DFT results

Within PBEsol on HSE06 geometries, platinum in an interstitial position in α-GaN (charge +3, spin 1/2, about C1 symmetry, nucleus: N with 4 Ga at 1.98 to 2.03 Å and 1 Pt at 2.37 Å, 2.37 Å from the atom with the most spin) (remark: this charge is never the stable one) is found to have an a_iso(¹⁴N) of 37.6 MHz, a nitrogen-14 anisotropic hyperfine parameter (A∥ − a)/2 of 7.36 MHz, a CQ(¹⁴N) of 1.09 MHz and a spin density integrated over the atom's Voronoi cell of 0.154 electrons.
Within r2SCAN on HSE06 geometries, a nitrogen vacancy neighboring a substitutional yttrium impurity at the aluminum site in wurtzite AlN (charge 0, spin 1/2, about Cs symmetry, nucleus: N with 4 Al at 1.92 to 1.93 Å and 1 Y at 2.85 Å, 2.85 Å from the atom with the most spin) (remark: in a test radical the isotropic part was over 25% off the all-electron value) is found to have an a_iso(¹⁴N) of 24.1 MHz and a nitrogen-14 anisotropic hyperfine parameter (A∥ − a)/2 of 2.36 MHz.
Within HSE06 hybrid DFT, a nitrogen vacancy neighboring a substitutional silicon impurity at the boron site in c-BN (charge 0, spin 1, about C3v symmetry, nucleus: N with 4 B at 1.56 to 1.58 Å, 3.39 Å from the atom with the most spin, mean of 3 alike) is found to have an a_iso(¹⁴N) of -0.87 MHz, a nitrogen-14 anisotropic hyperfine parameter (A∥ − a)/2 of 0.38 MHz, a spin density integrated over the atom's Voronoi cell of 0.003 electrons and a s-projected spin magnetization within the atom's PAW sphere of -0.001 electrons.